Calculated properties

According to DFT (r2SCAN), the neutral germanium vacancy (VGe) (next to 2 C and 2 Si) in ordered Ge2.5Si4.5C (Pmm2, no. 25) (relative to the pure elements, supercell of 32 atoms) has a formation energy of 2.72 eV.